[r2SCAN+rVV10] ZrInS₂ in P3m1, no. 156: nearest-neighbour bond length d(Zr–S) = 2.56 angstrom, nearest-neighbour bond length d(In–S) = 2.83 angstrom
[r²SCAN] Ru₇Ba₂O₁₈ in P1̄, no. 2: nearest-neighbour bond length d(Ru–O) = 1.86 angstrom, nearest-neighbour bond length d(Ba–O) = 2.72 angstrom
[r²SCAN] LiCsCN₂ in P2/c, no. 13: nearest-neighbour bond length d(C–N) = 1.23 angstrom, nearest-neighbour bond length d(Li–N) = 2.11 angstrom, nearest-neighbour bond length d(Cs–N) = 3.12 angstrom
[r²SCAN] Ti₃Ca₂O₈ in C2/m, no. 12: nearest-neighbour bond length d(Ti–O) = 1.90 angstrom, nearest-neighbour bond length d(Ca–O) = 2.30 angstrom
[r2SCAN+rVV10] BiS2 in P21: nearest-neighbour S–S distance = 2.06 angstrom, nearest-neighbour bond length d(Bi–S) = 2.60 angstrom
[r2SCAN+rVV10] Ba₇B₄S₁₃ in C2/c, no. 15: nearest-neighbour bond length d(B–S) = 1.81 angstrom, nearest-neighbour bond length d(Ba–S) = 3.05 angstrom
[r2SCAN+U] CrAlY₂O₆ in P2₁/c, no. 14: nearest-neighbour bond length d(Al–O) = 1.90 angstrom, nearest-neighbour bond length d(Cr–O) = 1.98 angstrom, nearest-neighbour bond length d(Y–O) = 2.24 angstrom
[r²SCAN] TiHfN₂ in R3̄m, no. 166: nearest-neighbour bond length d(Ti–N) = 2.18 angstrom, nearest-neighbour bond length d(Hf–N) = 2.22 angstrom
[r2SCAN+rVV10] MgIn2Te4 in R-3m: nearest-neighbour bond length d(In–Te) = 2.71 angstrom, nearest-neighbour bond length d(Mg–Te) = 2.93 angstrom
[r²SCAN] AlCaNaF₆ in P321, no. 150: nearest-neighbour bond length d(Al–F) = 1.81 angstrom, nearest-neighbour bond length d(Na–F) = 2.18 angstrom, nearest-neighbour bond length d(Ca–F) = 2.25 angstrom
[r2SCAN+rVV10] CH₂HgN₅ in P2₁/c, no. 14: nearest-neighbour bond length d(N–H) = 1.02 angstrom, nearest-neighbour N–N distance = 1.29 angstrom, nearest-neighbour bond length d(C–N) = 1.34 angstrom, nearest-neighbour bond length d(Hg–N) = 2.18 angstrom
[r2SCAN+U] A-site-ordered perovskite Co₂LaBaO₆: nearest-neighbour bond length d(Co–O) = 1.91 angstrom, nearest-neighbour bond length d(La–O) = 2.65 angstrom, nearest-neighbour bond length d(Ba–O) = 2.80 angstrom
[r²SCAN] BiZrO4 in P-1: nearest-neighbour bond length d(Zr–O) = 2.05 angstrom, nearest-neighbour bond length d(Bi–O) = 2.07 angstrom
[r2SCAN+rVV10] β-TeO2 in Pbca: nearest-neighbour bond length d(Te–O) = 1.91 angstrom
[r²SCAN] V₂La₃N₆ in I4/mmm, no. 139: nearest-neighbour bond length d(V–N) = 1.79 angstrom, nearest-neighbour bond length d(La–N) = 2.60 angstrom
[r2SCAN+rVV10] ZnSiP in Cm, no. 8: nearest-neighbour bond length d(Si–P) = 2.26 angstrom, nearest-neighbour bond length d(Zn–P) = 2.31 angstrom